DFT results

crystal & space group & theory & remark & semilocal ionisation energy [eV] & semilocal electron affinity [eV] \\
\hline
(10$\bar{2}$)-oriented CuAgLiCs$_{3}$TeS$_{2}$ surface & #11 & r2SCAN+rVV10 & about 0.9 eV less on a face of like energy; a learned potential puts a cut that couldn't be used 0.07 J/m² lower; the crystal distorts in a learned potential & 2.04 & 0.88 \\